With r2SCAN+rVV10 with HSE06 band edges, we obtain for the Ba5Ta4O15(0001)/InGaO3(0001) interface a hole barrier from Ba5Ta4O15 into InGaO3 of 3.07 eV and an electron barrier from InGaO3 into Ba5Ta4O15 of 4.12 eV.
Calculations on Fm-3m LaSb(100) on P3121 Te(10-10) with r2SCAN+rVV10 (remark: this method failed a lab check: work of separation) yield a work of separation (WoS) of 0.63 J m-2.
Calculations on a HfPt electrode on amorphous ZrO2 with DFT (r2SCAN) (remark: a learned potential made the glass; this method failed a lab check: effective work function on HfO₂) yield an effective work function (EWF) of 3.747 eV.
Calculations on I4/mmm Mn3Ga(001) on Amm2 BaTiO3(010) with r2SCAN+rVV10 (remark: this method failed a lab check: work of separation) yield a work of separation (WoS) of 1.38 J m-2.
Calculations on La substituting for W at the WSi2(110)/Si(001) interface (1.12×10¹⁴ per cm²) with DFT (r2SCAN) (remark: another sort of site lies lower; an idealized interface; this method failed its lab check) yield an n-type Schottky barrier height of 0.40 eV and a SBH for holes of 0.38 eV.
Calculations on the Sm2O2Te(103)/tetragonal BaTiO3(210) interface with r2SCAN+rVV10 with HSE06 band edges (remark: 4f levels left out) yield a hole barrier from Sm2O2Te into BaTiO3 of 2.07 eV and an electron barrier from BaTiO3 into Sm2O2Te of 0.81 eV.
With r2SCAN+rVV10 with HSE06 band edges, we obtain for P63/mmc Zr(0001) on P21/c LaTaO4(100) (remark: this method failed a lab check: a barrier's change between two metals on one substrate) an electron barrier height of 0.30 eV and a hole barrier height of 4.70 eV.
With r2SCAN+rVV10, we obtain for F-43m CdTe(110) on F-43m ZnS(110) a work of separation (WoS) of 0.26 J m-2, a shortest distance across the interface of 2.67 Å and an interface dipole potential of -0.32 eV.
With DFT (r2SCAN), we obtain for Be in place of Ge at the interface of GaAs on Ge(110) (1.46×10¹⁴ per cm²) a relative energy when substituting for Ge in the bulk-like region of Ge (main interface site = 0) of 0.13 eV, a relative energy when replacing Ge in the 4th Ge atomic layer (main interface site taken as zero) of 0.15 eV, an energy for Ge-site substitution in the second atomic layer of Ge with respect to the main interfacial site of 0.16 eV and a site energy w.r.t. the main interface site (substitutional, 1st Ge atomic layer) of 0.00 eV.
With r2SCAN+rVV10, we obtain for a film of NaMgF3(001) on CaF2(110) a work of separation (WoS) of 0.77 J m-2, a shortest distance across the interface of 2.25 Å and an interface dipole potential of 0.21 eV.
With DFT (r2SCAN), we obtain for substitutional B on Ge or Si sites at the Si0.75Ge0.25/Si(110) interface (0.6×10¹⁴ per cm²) (remark: the alloy is an ordered stand-in) a solute segregation energy ΔE_seg referenced to a bulk-like site in Si of -0.11 eV and an impurity segregation energy (interface minus bulk Si0.75Ge0.25) of 0.03 eV.
Calculations on Mo(110) on LiF(110) (rock salt structure) with r2SCAN+rVV10 with HSE06 band edges yield an electron barrier height of 5.15 eV.
With r2SCAN with HSE06 band edges, we obtain for a film of Ti on AlGaAs2(110) (remark: this method failed a lab check: a barrier's change between two contacts on one III–V crystal; this method failed a lab check: a barrier's change between two nitrides or other such compounds on Si or Ge) an electron barrier height of 0.75 eV and a hole barrier height of 0.99 eV.
With r2SCAN+rVV10, we obtain for Cu3Au(111) deposited on YF3(010) an interface spacing of 2.61 Å.
Calculations on Im-3m W(110) on Pnma SnSe(100) with r2SCAN+rVV10 with HSE06 band edges (remark: this method failed a lab check: a barrier's change between two metals on one substrate) yield an electron barrier height of 0.62 eV and a hole barrier height of 0.37 eV.
Calculations on P63/mmc Ru(10-10) on F-43m ErNiSb(110) with r2SCAN+rVV10 (remark: this method failed a lab check: work of separation) yield a work of separation (WoS) of 3.55 J m-2.
Calculations on Ti(10-10)/AlNbO4(20-1) with r2SCAN+rVV10 with HSE06 band edges (remark: this method failed a lab check: a barrier's change between two metals on one substrate) yield an electron barrier height of 0.18 eV and a hole barrier height of 4.94 eV.
With r2SCAN+rVV10 with HSE06 band edges, we obtain for Pt(001) deposited on Pb-terminated PbTiO3(100) an electron barrier height of 1.65 eV.
Calculations on the PbBr2(100)/BaMg2Bi2(10-11) interface with r2SCAN+rVV10 with HSE06 band edges yield a hole barrier from PbBr2 into BaMg2Bi2 of -3.23 eV.
With r2SCAN+rVV10, we obtain for a film of IrO2(110) on TaB(010) a work of separation (WoS) of 5.78 J m-2, a shortest distance across the interface of 2.15 Å and a work function of IrO2 minus that of TaB of 1.69 eV.
With r2SCAN+rVV10, we obtain for a film of PrMg2(100) on KF(100) (remark: this method failed a lab check: work of separation) a work of separation (WoS) of 0.59 J m-2.
With r2SCAN+rVV10, we obtain for a film of YPd3(110) on AgInS2(110) a shortest distance across the interface of 2.62 Å and an interface dipole potential of -1.78 eV.
With DFT (r2SCAN), we obtain for amorphous B0.9Al0.1O1.5 on Ge (remark: a learned potential made the glass; this method failed its lab check) a dielectric film density of 1.621 g cm⁻³ and a high-frequency dielectric constant of the insulator of 1.967.
Calculations on Nb2Se3(10-1)/trigonal La2O3(0001) with r2SCAN+rVV10 with HSE06 band edges (remark: this method failed a lab check: a barrier's change between two metals on one substrate) yield an electron barrier height of 2.63 eV and a hole barrier height of 2.65 eV.
Calculations on the NaHoS2(10-14)/CdCN2(01-12) interface with r2SCAN+rVV10 with HSE06 band edges (remark: 4f levels left out) yield a hole barrier from NaHoS2 into CdCN2 of 0.19 eV and an electron barrier from CdCN2 into NaHoS2 of -0.30 eV.
With hybrid DFT (HSE06), we obtain for I-42d AgAlS2(103) on I-42d CuInS2(103) (remark: not checked against measurements) a hole barrier from AgAlS2 into CuInS2 of -0.92 eV and an electron barrier from CuInS2 into AgAlS2 of 1.08 eV.
With r2SCAN+rVV10, we obtain for a film of DyH2(111) on SnF3(111) (remark: this method failed a lab check: work of separation) a work of separation (WoS) of 2.96 J m-2.
Calculations on a film of InBO3(10-11) on rhombohedral Ga2O3(01-12) with r2SCAN+rVV10 yield a work of separation (WoS) of 1.32 J m-2, a shortest distance across the interface of 1.95 Å and an interface dipole potential of -0.12 eV.
With r2SCAN with HSE06 band edges, we obtain for a largely disordered Cr3Tl electrode on amorphous HfO2, interfacial oxygen 7 nm⁻² (remark: a learned potential made the glass; doubtful) a hole barrier height of 3.555 eV.
With hybrid DFT (HSE06), we obtain for Cl in an interstitial site at the interface between NiSi(100) and the Si(111) substrate (1.3×10¹⁴ per cm²) (remark: another sort of site lies lower; the contact is strongly strained; a lone dopant may differ; an idealized interface; the same calculation in r2SCAN failed its lab check) an energy of an interstitial in Si away from the interface, relative to the main interface site of 1.44 eV, an E(interstitial at interface) − E(main interface site) of 0.00 eV, a site energy w.r.t. the main interface site (substitutional, 1st Si atomic layer) of -0.62 eV and an interstitial site energy in the bulk-like region of NiSi, referenced to the main interfacial site of 3.38 eV.
Calculations on a film of MnSb(10-11) on CaZn2P2(0001) with r2SCAN+rVV10 (remark: this method failed a lab check: work of separation) yield a work of separation (WoS) of 1.27 J m-2.
Calculations on CrP2 on ZnO(0001) with DFT (r2SCAN) yield a γ_int of 1.45 J m-2.